formula & space group & theory & max. EO coefficient r$_{ij}$ [pm/V] & (n³r)_max [pm/V] & max. EO figure of merit n³r/ε$_{r}$ (ε$_{r}$ parallel to the field) [pm/V] \\
\hline
Na$_{3}$Ca$_{3}$GaP$_{4}$ & P6$_{3}$mc & r2SCAN & 2.58 & 45.2 & 2.84 \\
β1-ThK$_2$F$_6$ & - & r2SCAN & 1.00 & 3.30 & 0.56 \\
BaCaGa$_{4}$O$_{8}$ & Imm2 & r2SCAN & 1.33 & 7.92 & 0.67 \\
Sb$_{2}$O$_{2}$(SO$_{4}$) & P2$_{1}$2$_{1}$2 & r²SCAN and r²SCAN+rVV10 & 3.66 & 24.4 & 2.16 \\
Sr$_{2}$Zn$_{2}$O$_{2}$TeS & P3m1 & r2SCAN & 2.39 & 21.0 & 2.16 \\
KNO$_{3}$ & R3m & r2SCAN & 1.78 & 6.39 & 1.41 \\
MgScAlO$_{4}$ & R3m & r2SCAN & 0.90 & 6.03 & 0.49 \\
chalcopyrite AgGaS2 & I-42d & r2SCAN & 3.40 & 53.2 & 5.89 \\